Simulation summary

AlMe2Cl adsorbed on chlorinated rutile TiO2(110), with 2.6 terminal Cl and 2.6 bridging Cl per nm², not dissociated, surface concentration 0.87E14 cm-2; r2SCAN+rVV10 (remark: at best metastable, as a reacted form is lower in r2SCAN+rVV10); shortest adsorbate–surface Cl–Ti distance: 2.48 angstrom; shortest adsorbate–surface Al–O distance: 1.89 angstrom; largest change in Al-Cl bond length on adsorption: 0.247 angstrom; largest change in Al-C bond length on adsorption: 0.017 angstrom
surface-bound SiCl3N(CH3)2 on (210)-oriented TiSi (silicon termination, axial lengths b < c < a); rev-vdW-DF2; shortest Cl-Ti distance (adsorbate Cl, surface Ti): 2.67 angstrom; maximum C-N bond length within the adsorbate: 1.46 angstrom; N–Si bond length in the adsorbate: 1.69 angstrom; maximum Si-Cl bond length within the adsorbate: 2.11 angstrom
WOCl4/TiN(100), clean surface, not dissociated, surface concentration 0.86E14 cm-2; r2SCAN+rVV10; shortest adsorbate–surface Cl–Ti distance: 2.43 angstrom; shortest adsorbate–surface W–N distance: 2.14 angstrom; shortest adsorbate–surface O–Ti distance: 2.03 angstrom; largest change in W-Cl bond length on adsorption: 0.275 angstrom; largest change in W-O bond length on adsorption: 0.116 angstrom
SiMe3Cl adsorbed on bare C54-TiSi2(001), not dissociated, surface concentration 0.64E14 cm-2; rev-vdW-DF2 (remark: the thin slab distorts; the surface is metastable, as it has a lower form; at best metastable, as a reacted form is lower in r2SCAN+rVV10); shortest adsorbate–surface Cl–Ti distance: 2.65 angstrom